{"formula": "ZrCa6Se8", "sg": "Fm-3m", "case": "under biaxial strain of -2.25% in the (001) plane", "xc": "PET-MAD-S 1.6 (machine-learned potential)", "cell volume per atom [Å3/atom]": 26.3}
{"formula": "RhIrZrMg", "sg": "F-43m", "xc": "PBEsol", "cell volume per atom [Å3/atom]": 15.9}